First-principles data

HSE06 + transition-state theory with a kT/h prefactor predicts that a Si dangling bond (backed by three O) near the interface of SiO2 on Si(001) (model 2) (2.6 Å into the amorphous SiO2 from interface 1, total charge +1, reaction: Si-H → bare Si + H on a nearby anion) (remark: one path at one site in one model; the products have a lower arrangement; this method missed its lab check) has a log10 of the backward rate constant in s⁻¹, including ZPE correction, at 125 °C of 5.9 and a log10 of the backward rate constant in s⁻¹, including ZPE correction, at 400 °C of 9.0.